Calculated properties

With r2SCAN+rVV10 with HSE06 band edges, we obtain for Cd-site In in As4Cd2GeSi in I-4 (at (0, 0, 0), Wyckoff 2a) an ε(0/+) − Ev of 1.00 eV and an Ec − ε(0/+) of 0.01 eV.
Calculations on a neutral vacant Ga site in luzonite-type AlAs4Ga3 (Ga-rich) with r2SCAN yield a defect formation enthalpy ΔHf of 3.96 eV.